1. first transition state in the aqueous oxidation of the Si-Si bond of SiF3-SiH2SiH3 (a cluster model of silicon) by peracetic acid, 3 further explicit waters, etchant at 1 mol/L, multistep oxidation; at this point: Si-O forms and H transfer: B3LYP-D4/C-PCM length of the Si–Si bond to the leaving group 2.334 Å, abs(ν_imag) 215 cm^-1, Si···O distance for the bond being formed 2.099 Å, entering group–reaction centre–leaving group angle 89 °